DFT results

Formula  Case  Functional  Remark  Transition level above valence band of amorphous La2O3 (+1/0) [eV]
O vacancy with added H near the amorphous La2O3/amorphous SiO2 interface  in the amorphous La2O3, 3.1 Å away from interface 1  TASK  one site in one model; the same calculation in HSE06 missed its lab check  3.83